Ca4GeSe5 in I4, no. 79 by HSEsol => computed smallest direct gap 2.812 eV, hole mass (harmonic mean over directions) 0.567 m_e
AuAg in I41/amd, no. 141 by HSE06 => volume 18 Å³ per atom
Cu2In2STe3 in C2 by PBEsol0+SOC => volume 27 Å³ per atom
BaCaLaNbO6 in I-4, no. 82 by PBEsol => volume 15 Å³ per atom
VWGe4 in C2/m, no. 12 by PET-MAD-S 1.6 (machine-learned potential) => volume 15 Å³ per atom
PtPd2NiGe2 in P-4m2, no. 115 by PBEsol => volume 14 Å³ per atom
SrCo2In2 in I4/mmm, no. 139, on the lattice of SrIr2In2 by PBEsol+DMFT => largest lasting moment of a d shell in the paramagnet 0.815 μB, largest instantaneous moment of a d shell 1.569 μB, mass enhancement of the quasiparticles 2.262
Cu2AgZn in P4mm by AM05 => density of states within about 0.2 eV of the Fermi level 0.289 states/eV per atom, mean Fermi velocity 10.58 10⁵ m/s
Rh2IrCu3 in Amm2, no. 38 by r2SCAN => volume 13 Å³ per atom
NiCo2Al3 in P4/mmm, no. 123 by LDA => density of states within about 0.2 eV of the Fermi level 0.592 states/eV per atom
GaSbS2 in P2/c by r2SCAN => formation energy -0.4 eV per atom
BaMg2AuZn in I4mm, no. 107 by HSE06 => computed band gap 0.0 eV